Simulation summary

Task: estimate the r²SCAN on HSE06 geometries result for a La substitutional on Hf paired with a Cu interstitial in monoclinic HfO₂ (P2₁/c, monoclinic) (charge +1, spin 1/2, about C1 symmetry, nucleus: Cu with 4 O at 1.91 to 1.92 Å and 2 Hf at 2.56 Å, part of the defect and with the most spin) (remark: transition-metal guests' couplings missed their lab check; much of the isotropic part may be the PAW potential's error; the orbital term is left out, and may be large).
Answer: copper-63 isotropic hyperfine parameter -354 MHz

Task: estimate the rev-vdW-DF2 result for the band of the Si-O stretch of OH bonded to Hf and Si (one mode per cell) at the reacting site before the step O-H* + O-Hf(OMe)3* → (O)2Hf(OMe)2* + MeOH (earlier: Hf(OMe)4 monomer binds at O-H and loses OMe as MeOH) on a-SiO₂ terminated by OH at an areal density of 4.1 nm⁻² (supercell cross-section 1.5 nm²) (remark: not checked against measurements; one small patch, and a learned potential made the glass).
Answer: IR intensity per cell from the dynamic dipole normal to the surface 46 km/mol